Calculated properties

When monoclinic LiLa2NbO6 (space group P21/c) is calculated with r²SCAN (remark: doubtful), the hole conductivity effective mass (directional harmonic mean) is 2.430 m₀.

When tetragonal RbKCa2As2 (space group P4mm) is calculated with TASK, the hole conductivity effective mass (directional harmonic mean) is 1.558 m₀.